DFT results

Calculations on Hf2V3Rh intermetallic (space group R-3m, #166) with r2SCAN yield a DOS at E_F with SOC of 0.47 per eV per atom and a cohesive energy with SOC of 5.58 eV per atom.
Calculations on the gold indium antimonide Au6In2Sb (space group P-3m1, #164) with r2SCAN yield a DOS at E_F with SOC of 0.38 per eV per atom.
Calculations on SnP (space group P4/mmm) with r2SCAN yield a DOS at E_F with SOC of 0.24 per eV per atom.
Calculations on the hafnium cobalt nitride Hf6Co2N (space group P21/c, #14) with r2SCAN yield a DOS at E_F with SOC of 0.78 per eV per atom and a cohesive energy with SOC of 6.17 eV per atom.
With r2SCAN, we obtain for the lithium manganese hafnium sulfide Li4Mn3HfS8 (space group R-3m, #166) a DOS at E_F with SOC of 0.32 per eV per atom and a cohesive energy with SOC of 4.19 eV per atom.
Calculations on Au4InSn2Sb (space group I4/mmm) with r2SCAN yield a DOS at E_F with SOC of 0.39 per eV per atom.
With r2SCAN, we obtain for ScHf3Ir4 intermetallic (space group Pmmm, #47) a DOS at E_F with SOC of 0.64 per eV per atom and a cohesive energy with SOC of 6.95 eV per atom.
Calculations on the gadolinium cobalt antimonide Gd5CoSb2 (space group Pnma, #62) with r²SCAN+rVV10 yield a DOS at E_F with SOC of 0.52 per eV per atom.